Calculated properties

We ran PBE0-D3(BJ)//ωB97X-D3(BJ) on the gas-phase dissociative electron attachment e⁻ + SnCl3(OSiMe3) → SnCl2(OSiMe3)⁻ + Cl (remark: not checked against measurements) and found that its thermochemical threshold E_th(0 K) is -0.26 eV.
We ran PBE0-D3(BJ)//ωB97X-D3(BJ) on Bi⁻ production from gas-phase BiF by electron attachment with F atom loss (remark: not checked against measurements) and found that its thermochemical threshold E_th(0 K) is 2.75 eV.
When the gas-phase dissociative electron attachment e⁻ + HfCl3(NSi2H6) → HfCl2(NSi2H6) + Cl⁻ is calculated with r²SCAN-D4//ωB97X-D3(BJ) (remark: not checked against measurements), the thermochemical threshold E_th(0 K) is 1.71 eV.
We ran r²SCAN-D4//ωB97X-D3(BJ) on the gas-phase dissociative electron attachment e⁻ + P(NMe2)3 → P(NMe2)2⁻ + NMe2 (remark: not checked against measurements) and found that its thermochemical threshold E_th(0 K) is 2.11 eV.
We ran CCSD(T)//ωB97X-D3(BJ) on the ionizing collision of an electron with a free IrHF3 molecule producing IrF3 + H⁺ + 2e (remark: not checked against measurements) and found that its thermochemical threshold E_th(0 K) is 16.09 eV.
We ran ωB97M-V//ωB97X-D3(BJ) on the gas-phase dissociative ionization e⁻ + InBr3(py) → InBr3⁺ + pyridine + 2 e⁻ (py: pyridine) (remark: not checked against measurements) and found that its thermochemical threshold E_th(0 K) is 11.51 eV.
When the gas-phase ion-pair formation e⁻ + SbEtCl2 → SbCl2⁻ + C2H5⁺ + e⁻ is calculated with CCSD(T)//ωB97X-D3(BJ) (remark: not checked against measurements; a ground state's spin is unsure), the thermochemical threshold E_th(0 K) is 8.62 eV.
We ran CCSD(T)//ωB97X-D3(BJ) on the gas-phase DEA reaction SbF5 + e⁻ → SbF4 + F⁻ (remark: not checked against measurements) and found that its thermochemical threshold E_th(0 K) is 1.18 eV.
We ran r²SCAN-D4//ωB97X-D3(BJ) on the gas-phase dissociative ionization e⁻ + SiHBrI → SiHI⁺ + Br + 2 e⁻ (remark: not checked against measurements) and found that its thermochemical threshold E_th(0 K) is 11.51 eV.
We ran CCSD(T)//ωB97X-D3(BJ) on the gas-phase dissociative electron attachment e⁻ + TiMe4 → TiMe3⁻ + CH3 (remark: not checked against measurements; a ground state's spin is unsure) and found that its thermochemical threshold E_th(0 K) is 2.30 eV.
We ran ωB97M-V//ωB97X-D3(BJ) on H-atom loss on electron ionization of gaseous ZrHCl (products: ZrCl⁺ + H + 2 e⁻) (remark: not checked against measurements) and found that its thermochemical threshold E_th(0 K) is 9.65 eV.
We ran ωB97M-V//ωB97X-D3(BJ) on the gas-phase ion-pair formation e⁻ + dmap → CH2NMe2⁻ + MeCHO⁺ + e⁻ (parent molecule: 1-dimethylamino-2-propoxyl radical) (remark: not checked against measurements) and found that its thermochemical threshold E_th(0 K) is 10.37 eV.
We ran CCSD(T)//ωB97X-D3(BJ) on the gas-phase dissociative electron attachment e⁻ + dmp → (CH3)2NCH2CH2 + CH2⁻ (parent molecule: 3-dimethylaminopropyl radical) (remark: not checked against measurements) and found that its thermochemical threshold E_th(0 K) is 3.53 eV.
We ran B2GP-PLYP-D3(BJ)//ωB97X-D3(BJ) on the gas-phase dissociative electron attachment e⁻ + AsCl2(NEt2) → AsCl(NEt2) + Cl⁻ (remark: not checked against measurements) and found that its thermochemical threshold E_th(0 K) is -0.24 eV.
When the gas-phase dissociative ionization e⁻ + SnMe2Br2 → SnMeBr2⁺ + CH3 + 2 e⁻ is calculated with B2GP-PLYP-D3(BJ)//ωB97X-D3(BJ) (remark: not checked against measurements), the thermochemical threshold E_th(0 K) is 10.33 eV.
We ran B2GP-PLYP-D3(BJ)//ωB97X-D3(BJ) on the reaction Mo(CO)5(PF3)(g) + e⁻ → Mo(CO)4(PF3)⁻(g) + CO(g) (remark: not checked against measurements) and found that its thermochemical threshold E_th(0 K) is -0.36 eV.